Task: estimate the scalar-relativistic Hartree-Fock result for a two-atom system of uncharged Zn and Ag in free space (ΔE = E_pair − ΣE_atom, lowest electronic state identified) (remark: not checked against measurements).
Answer: interaction energy (0.7 Å apart) 639.0 eV, interaction energy (0.8 Å apart) 389.4 eV, interaction energy (0.9 Å apart) 245.9 eV, interaction energy (1 Å apart) 158.2 eV, interaction energy (1.1 Å apart) 103.4 eV and interaction energy (1.2 Å apart) 66.40 eV

Task: estimate the LAK on r2SCAN geometries result for an O atom (bonded to 3 In and 1 Zn at 1.97 to 2.43 Å) in amorphous InGaZnO_x (In/Ga/Zn molar ratio 10/1/1) (quenched, defect-free, sample ID 3) (remark: such values missed their lab check; a learned potential made the glass).
Answer: quadrupole coupling C_Q of ¹⁷O 2.94 MHz

Q: What does CCSD(T)//ωB97X-D3(BJ) give for gaseous AsBr2 (name: arsenic dibromide) (remark: not checked against measurements)?
A: The vertical ionization energy is 8.44 eV, the adiabatic ionization energy is 8.38 eV and the vertical electron affinity is 1.72 eV.

Task: estimate the RPBE//rev-vdW-DF2 result for the reaction Co(CO)3(NO)(g) + Al(CH3)3(g) → CoAl(s) + HCN(g) + 4 CO(g) + 2 H2(g) + CH4(g) (remark: this method missed its lab check, putting depositions too far uphill).
Answer: electronic reaction energy 2.12 eV, reaction free energy with each gas at 1 bar (200 °C) -1.94 eV, reaction free energy with each gas at 1 bar (300 °C) -2.67 eV and reaction free energy with each gas at 1 bar (400 °C) -3.39 eV

Q: What does LAK on r2SCAN geometries give for an O atom (bonded to 1 In and 3 Zn; 3.42 Å from the defect) at interstitial H (charge -1; as a hydroxyl; nearest metals Zn at 2.0 Å, Zn at 2.2 Å, Zn at 2.6 Å, In at 2.6 Å and Zn at 2.7 Å) in amorphous In-Zn oxide (In:Zn = 1:3) (remark: such values missed their lab check; a learned potential made the glass; it may ionize in a larger cell; metals trap two of the electrons, and in HSE06 such forms are almost never as stable as charge +1)?
A: The quadrupole coupling C_Q of ¹⁷O is 3.23 MHz.

Task: estimate the HSE06 on r2SCAN geometries result for V_Ge at the 30° Shockley partial dislocation line in Ge in Fd-3m (Burgers vector 1/6⟨112⟩, line along ⟨110⟩, glide plane (111), core structure: glide set, with its core atoms paired along the line, one defect per 16.1 Å of line) (remark: not checked against measurements; an electronic state is unsure).
Answer: transition level above the bulk valence band (-2/-3, in the bulk) 0.56 eV

Q: What does rev-vdW-DF2 give for the reaction TiI4* + Si* → TiI3* + SiI* on Si/Ti-terminated C54-TiSi2(131) (axes a < b < c) (remark: this method puts whole depositions too far uphill; the surface itself rearranges)?
A: The reaction energy (each species adsorbed separately) is 0.61 eV.

Q: What does HSE06 on r2SCAN+rVV10 geometries give for polar orthorhombic (Pca21) HfO2 with Al on 6.25% of the cation sites, Y on 6.25% of the cation sites and compensating vacancies on 3.12% of the O sites (stress-free, one quasi-random Hf28Al2Y2O62 cell, uniform polarization reversal with oxygen crossing the cation planes, through Pbcm) (remark: the polar phase is strongly distorted)?
A: The calculated band gap (at the transition state) is 5.0 eV.

Q: What does PBE0-D3(BJ) give for gaseous ZrEt4?
A: The Zr-C distance (centre to ligand) is 2.226 Å, the intrinsic atomic orbital charge on the central Zr is 1.46 e and the Bader charge on the central Zr is 2.18 e.

Task: estimate the rev-vdW-DF2//r2SCAN+rVV10 result for the reaction O-TaCl4* + Si2H6 → O-TaHCl3* + SiH2(SiH3)Cl (ligand swap with a co-reactant; following O-H* + TaCl5 → O-TaCl4* + HCl; the grafted Ta is bonded to one O and one OH of the surface) on hydroxylated α-cristobalite SiO2(101) with 4.9 single silanols per nm² (A = 1.63 nm² per surface cell) (remark: not checked against measurements).
Answer: adsorption energy before reaction (negative if bound) -0.45 eV, reaction energy (from the separated reactants to the separated products) 0.63 eV, reaction energy (from the separated reactants to the separated products, at the best site found) 0.50 eV, reaction energy (from the separated reactants to the adsorbed products, before desorption) 0.25 eV and desorption energy of the gaseous product 0.38 eV

Task: estimate the r2SCAN meta-GGA result for an O atom (bonded to 1 In, 2 Ga and 1 Zn; 2.50 Å from the defect) at an O vacancy (charge +2; the missing O was bonded to 2 In, 1 Ga and 1 Zn; nearest metals Ga at 2.1 Å, In at 2.3 Å, Zn at 2.5 Å, In at 2.7 Å and Ga at 3.6 Å) in amorphous InGaZnO_x (In/Ga/Zn molar ratio 1/3/2) (remark: not checked against measurements; a learned potential made the glass; includes a lasting rearrangement of the glass; without the cell's charged background, about 0.2 eV higher per unit of positive charge; with the core hole its sign may differ).
Answer: initial-state O 1s binding-energy shift (relative to its element's mean in the defect-free film) 0.85 eV and initial-state O 1s binding-energy shift (relative to the same atom without the defect) 0.22 eV

Task: estimate the PBE0-D3(BJ)//ωB97X-D3(BJ) result for gaseous AsOI (name: iodooxoarsenic) (remark: not checked against measurements; probably a little low, as the bonds to iodine come out too short).
Answer: vertical electron affinity 1.73 eV and anion vertical detachment energy 2.16 eV

Q: What does DFT (PBEsol) give for Si substituting for Al at the metastable form of the coincidence interface of RuAl(110) with O-terminated α-quartz SiO2(0001) (areal solute density 1/1.26 nm⁻², commensurate 10:6 surface cells, θ = 0°, ε(SiO2) = 1.1%, -1%) (remark: not checked against measurements; an idealized interface, with no sites tried inside the SiO2; the partner has distorted; the clean interface may be only metastable; the interface was relaxed in a higher electronic state)?
A: The segregation energy from a substitutional site in bulk RuAl (negative if bound) (most stable site) is -0.25 eV.

Task: estimate the ωB97M-V//ωB97X-D3(BJ) result for the gas-phase dissociative ionization e⁻ + Pt(CO)2(CNMe) → Pt(CO)(CNMe) + CO⁺ + 2 e⁻ (CNMe: methyl isocyanide) (remark: not checked against measurements).
Answer: thermochemical threshold energy at 0 K 15.01 eV

Q: What does ωB97M-V//r2SCAN+rVV10 give for WCl5 on a β-Si3N4(0001) substrate with OH and NH areal densities of 6.0 and 6.0 nm⁻², respectively (coverage 0.67 × 10¹⁴ cm⁻², molecular state) (remark: not checked against measurements; the surface is metastable, as it has a lower form; a bond of the surface opens)?
A: The adsorption energy (negative if bound) is -1.86 eV.

Q: What does DFT (PBEsol) give for Li2PtIn in F-43m?
A: The lattice constant a is 6.293 Å.

Q: What does PBEsol ΔSCF on r2SCAN+rVV10 geometries give for a surface F atom (bonded to 2 Ti; 0.6 Å below the surface's top heavy atom; one of 6 alike) of fluorinated rutile TiO2(110), with 5.2 terminal F and 5.2 bridging F per nm² (remark: its lab check passed, but had no case like this; one of several forms of this termination; the surface is metastable, as it has a lower form)?
A: The core-level F 1s binding energy (from the vacuum level, calibrated to one measured line) is 692.08 eV.

Q: What does harmonic transition-state theory on rev-vdW-DF2 give for Si* + MoOCl4* → SiCl* + MoOCl3* on Si-terminated Mo5Si3(110) (remark: this method missed its lab check on barriers)?
A: The log10 of the forward rate constant in s⁻¹ (200 °C, per site at unit coverages) is 2.8, the log10 of the forward rate constant in s⁻¹ (300 °C, per site at unit coverages) is 4.7 and the log10 of the forward rate constant in s⁻¹ (400 °C, per site at unit coverages) is 6.0.

Task: estimate the ωB97M-V//ωB97X-D3(BJ) result for the gas-phase dissociation Zr(NMe2)(OH)2⁺ → Zr(OH)2⁺ + NMe2 (remark: not checked against measurements).
Answer: dissociation energy at 0 K 4.24 eV

Task: estimate the DD-r2SCAN result for a defect pair of a native O interstitial and Ga-site Si in monoclinic Ga2O3 (lowest formation energy configuration for each q) (remark: not checked against measurements).
Answer: relaxation volume (charge +1, Fermi level at the valence band top) 6.6 Å³, relaxation volume (charge +1, Fermi level at the conduction band bottom) 13.8 Å³, slope of the formation energy with tensile biaxial strain in the (001) plane (charge +1, Fermi level at the valence band top) 31 meV/% and slope of the formation energy with tensile strain under uniaxial stress along [100] (charge +1, Fermi level at the valence band top) 3 meV/%

Task: estimate the r2SCAN+rVV10//rev-vdW-DF2 result for the reaction Si(CH3)(OC(CF3)(CHC(CF3)(O)))* → hfac* + SiCH3* on Ir(111) (hfac: hexafluoroacetylacetonate) (remark: the same calculation in rev-vdW-DF2 missed its lab check).
Answer: activation barrier from the adsorbed reactant 0.68 eV

Task: estimate the ωB97X-D3(BJ) result for gaseous NHMe⁻ (singlet, anion of: methylaminyl radical).
Answer: zero-point energy 1.287 eV, lowest harmonic wavenumber 315 cm-1 and highest harmonic wavenumber 3382 cm-1

Q: What does DD-PBE0 give for F on O's site in amorphous In-Ga-Zn oxide (In:Ga:Zn = 1:2:1) (at an O site originally bonded to Ga at 1.95 Å, Ga at 1.98 Å, Zn at 2.03 Å, In at 2.16 Å, Fermi level at the conduction band minimum, against ½F2 and ½O2) (remark: a learned potential made the glass; not checked against measurements; one site in one model; includes a lasting rearrangement of the glass)?
A: The formation energy (charge +1) is -0.37 eV.

Q: What does rev-vdW-DF2 give for the reaction CH3C(CH)CH2* + O* → CH3C(CH)CH* + OH* on Mo(110) (remark: not checked against measurements)?
A: The reaction energy (each species adsorbed separately) is 0.67 eV.

Task: estimate the r2SCAN meta-GGA result for F on C's site in 4H-SiC in P63mc (4H polytype, hexagonal (h) C site, charge +1, F relaxed off the site).
Answer: distance from F to Si (the 3rd to 4th nearest Si among the neighbors of F and of its starting site) 2.52 Å and stretching force constant between F and Si (the 3rd to 4th nearest Si among the neighbors of F and of its starting site) 2.1 eV/Å²

Q: What does HSE06 (partly with r2SCAN force constants) + T-matrix give for Al-site C in AlSb (aluminum antimonide) (net charge +1 e) (remark: not checked against measurements; the defect's scattering is probably a little low; a weak resonance can come from the cell's size)?
A: The resonant phonon-scattering frequency is 3.2 THz.

Q: What does r2SCAN+rVV10//rev-vdW-DF2 give for CHCN adsorbate on NiSi2(111), Si-terminated (remark: the same calculation in rev-vdW-DF2 missed its lab check)?
A: The formation energy (against CH4(g), NH3(g) and H2(g)) is 3.96 eV.

Q: What does ωB97M-V/C-PCM//B3LYP-D4 give for the aqueous cleavage of the Ge-Ge bond of Ge(GeH3)(OH)2-GeH3 (a cluster model of germanium) by HF with H3O⁺ (3 further explicit waters, etchant at 1 mol/L, its parts already together, associative path) (remark: this method missed its lab check; the change with temperature is unreliable; ωB97M-V's barriers for Ge and SiGe are far above those from measured etch rates)?
A: The log10 of the Eyring rate per bond in s⁻¹ (80 °C, 1 mol/L of preassociated etchant) is -12.8.

Q: What does r2SCAN+rVV10 give for the reaction Cl(surface) + 1/2 F2(g) → F(surface) + 1/2 Cl2(g) on Si0.5Ge0.5(100)-(2×1), with one Cl on each dimer atom, after replacing 4.9 Cl per nm² by F (1.23 nm² cell) (remark: this method missed its lab check on metals; a rebuilt layer, which a real surface needn't reach; one random arrangement of the alloy)?
A: The mean reaction energy (from zero up to this coverage) is -1.94 eV.

Task: estimate the DFT (PBEsol) result for Na at an interstitial site in bixbyite Y2O3 (in the lowest-energy configuration along its migration path) (remark: a rival form or path lies close; not checked against measurements).
Answer: isotropic principal value of the elastic dipole (positive if it expands the crystal) (charge +1, Fermi level at the valence band top) 6.5 eV

Task: estimate the r2SCAN+rVV10 result for the reaction Al(Me2amd)3* → Al(Me2amd)3(g) (Me2amd = N,N'-dimethylacetamidinate) at the added Al atom (originally bonded to 5 F) on α-AlF3(01-12) with one extra AlF3 formula unit (surface area of 1.92 nm² per cell) (remark: not checked against measurements; a state may be metastable).
Answer: desorption energy of the etch product 3.46 eV

Q: What does r2SCAN-D4//ωB97X-D3(BJ) give for the gas-phase electron-impact dissociative ionization e + Mg(O2CH)2 → Mg(O2CH)⁺ + O2CH + 2e (remark: not checked against measurements)?
A: The thermochemical threshold energy at 0 K is 12.31 eV.